formula  space group  case  theory  remark  result
CaBePH  P3m1  -  TASK  -  hole eff. mass (directional harmonic avg.) 0.491 m_0
Mg2YSbO6  R3  +2.4% shear strain between [0001] and [1-100]  HSE  doubtful  hole eff. mass (directional harmonic avg.) 3.347 m_0
copper indium fluoride (Cu5InF8)  C2/m  -  r²SCAN  doubtful: it relaxed to a cell whose proportions differ from the given one's by over 8%  hole eff. mass (directional harmonic avg.) 5.564 m_0
potassium iridium sulfide (KIrS2)  P-3m1  -  r²SCAN  -  hole eff. mass (directional harmonic avg.) 0.955 m_0; VRH shear modulus G 43.71 GPa; aggregate Young's modulus Y (VRH) 110.6 GPa; C11 167.8 GPa; C12 57.90 GPa
RbSbTe2  R3m  -  vdW-DF2  -  hole eff. mass (directional harmonic avg.) 1.366 m_0; VRH shear modulus G 12.51 GPa; aggregate Young's modulus Y (VRH) 31.92 GPa; C11 39.22 GPa; C12 15.37 GPa
B7NP6  I-4m2  biaxial ε∥ = +3%, (001) plane  GGA-PBEsol  -  hole eff. mass (directional harmonic avg.) 0.335 m_0; strain energy per atom 22.90 meV/atom; ⟨σ∥⟩ (tension positive) 11.06 GPa
Ba2LaAcO4Cl2  Amm2  -  r²SCAN+rVV10  doubtful  hole eff. mass (directional harmonic avg.) 3.293 m_0
Ba2AuO2I  R-3m  -  DFT-LDA  doubtful  hole eff. mass (directional harmonic avg.) 3.354 m_0